- CaFe2BiO6 (R3), spins alternating (0001) planes: hybrid DFT (HSE06) magnetic moment 0.10 μB per atom
- Co5Ge3 (Cmmm), +2.4% biaxial strain in the (010) plane, other dimensions held: DFT (PBEsol) magnetic moment 0.11 μB per atom
- CoIrAl (F-43m), spins parallel: DFT (LDA) magnetic moment 0.68 μB per atom
- MgFePd6 (Cmmm): DFT (PBEsol) magnetic moment 0.55 μB per atom